r2SCAN + transition-state theory with r2SCAN vibrations run on the Hf adatom on Hf/Si-terminated C49 HfSi2(001), ideal cut (remark: this method missed its lab check on pure metals' adatoms; its lowest form is Hf on Si's site plus Si adatom; a lower path may exist; uses lower magnetic states in which it wasn't relaxed; this ideal face wouldn't be stable in equilibrium) finished: log10 of the defect's own diffusion coefficient in cm²/s at 300 °C (across [100]) = -30.9, log10 of the surface mass-transport diffusivity δD in cm³/s at 100 °C (across [100], stoichiometric crystal) = -83.0, log10 of the surface mass-transport diffusivity δD in cm³/s at 300 °C (across [100], stoichiometric crystal) = -56.8, log10 of the surface mass-transport diffusivity δD in cm³/s at 400 °C (across [100], stoichiometric crystal) = -49.6
r2SCAN + transition-state theory with r2SCAN vibrations run on ditantalum silicide (I4/mcm, no. 140), tantalum–silicon divacancy (remark: this method missed its lab check on diffusion in compounds) finished: log10 of the defect's own diffusion coefficient in cm²/s at 300 °C (in the basal plane) = -15.3
PBEsol + transition-state theory with r2SCAN vibrations run on adsorbed Ir atom on fcc-Ir(311), bulk-truncated surface (remark: the same calculation in r2SCAN missed its lab check) finished: log10 of the defect's own diffusion coefficient in cm²/s at 300 °C (across [0-11]) = -17.4, log10 of the surface mass-transport diffusivity δD in cm³/s at 100 °C (across [0-11]) = -42.0, log10 of the surface mass-transport diffusivity δD in cm³/s at 300 °C (across [0-11]) = -30.5, log10 of the surface mass-transport diffusivity δD in cm³/s at 400 °C (across [0-11]) = -27.4
RPBE + transition-state theory with r2SCAN vibrations run on Si adatom on Ni/Si-terminated fluorite NiSi2(110), bulk-truncated surface (remark: the same calculation in r2SCAN missed its lab check on pure metals' adatoms; this ideal face wouldn't be stable in equilibrium) finished: log10 of the defect's own diffusion coefficient in cm²/s at 300 °C (across [-110]) = -8.8
PBEsol + transition-state theory with r2SCAN vibrations run on Al2Lu (Fd-3m), Al on Lu's site paired with one Lu vacancy (remark: the same calculation in r2SCAN missed its lab check on diffusion in compounds) finished: log10 of the defect's own diffusion coefficient in cm²/s at 300 °C = -13.0
r2SCAN + transition-state theory with r2SCAN vibrations run on Al vacancy on Al-terminated Cmmm Al2Ti(001), no reconstruction, termination of lowest surface energy, lattice parameters a < b (remark: this method missed its lab check on pure metals' adatoms; uses lower magnetic states in which it wasn't relaxed; this ideal face wouldn't be stable in equilibrium) finished: log10 of the defect's own diffusion coefficient in cm²/s at 300 °C (along [100]) = -5.9, log10 of the surface mass-transport diffusivity δD in cm³/s at 100 °C (along [100], stoichiometric crystal) = -23.4, log10 of the surface mass-transport diffusivity δD in cm³/s at 300 °C (along [100], stoichiometric crystal) = -18.9, log10 of the surface mass-transport diffusivity δD in cm³/s at 400 °C (along [100], stoichiometric crystal) = -17.6
RPBE + transition-state theory with r2SCAN vibrations run on the Si vacancy on Si-terminated MnP-type IrSi(011), ideal cut, lowest-energy termination (remark: the same calculation in r2SCAN missed its lab check on pure metals' adatoms; the perfect crystal would probably distort at 0 K; the crystal distorts easily, so it may depend on the cell) finished: log10 of the defect's own diffusion coefficient in cm²/s at 300 °C (across [100]) = -14.6
PBEsol + transition-state theory with r2SCAN vibrations run on IrAl (Pm-3m, no. 221), v_Ir (remark: the same calculation in r2SCAN missed its lab check on diffusion in compounds) finished: log10 of the defect's own diffusion coefficient in cm²/s at 300 °C = -40.4
r2SCAN + transition-state theory with r2SCAN vibrations run on scandium trialuminide (Pm-3m, no. 221), aluminum-on-scandium-site plus scandium monovacancy pair (remark: this method missed its lab check on diffusion in compounds) finished: log10 of the defect's own diffusion coefficient in cm²/s at 300 °C = -31.8
PBEsol + transition-state theory with r2SCAN vibrations run on niobium disilicide (P6222, no. 180), v_Si (remark: the same calculation in r2SCAN missed its lab check on diffusion in compounds) finished: log10 of the defect's own diffusion coefficient in cm²/s at 300 °C (in the basal plane) = -7.2
RPBE + transition-state theory with r2SCAN vibrations run on Al6Re (Cmcm, no. 63), Al_i (remark: the same calculation in r2SCAN missed its lab check on diffusion in compounds) finished: log10 of the defect's own diffusion coefficient in cm²/s at 300 °C (along b) = -7.1
PBEsol + transition-state theory with r2SCAN vibrations run on Al2Y (Fd-3m, no. 227), Al_i (remark: the same calculation in r2SCAN missed its lab check on diffusion in compounds) finished: log10 of the defect's own diffusion coefficient in cm²/s at 300 °C = -4.7